Computed values

When CuIn2GeO6 [Pmmn] is calculated with DFT (r2SCAN), the density is 6.69 g/cm³, the energy above competing phases is 35 meV/atom and the cohesive energy is 4.56 eV/atom. When YPtTiTe5 [No. 11] is calculated with r2SCAN+rVV10, the density is 7.25 g/cm³, the energy above competing phases is 70 meV/atom, the cohesive energy is 4.39 eV/atom and the states at Fermi level is 0.22 per eV per atom. When cesium tin iodide [No. 62] is calculated with DFT (r2SCAN), the density is 4.44 g/cm³, the energy above competing phases is 6 meV/atom and the cohesive energy is 2.61 eV/atom. We ran DFT (r2SCAN) on PtCrO4 [I41md] and found that its density is 8.46 g/cm³, its energy above competing phases is -3 meV/atom, its cohesive energy is 4.83 eV/atom and its states at Fermi level is 0.31 per eV per atom.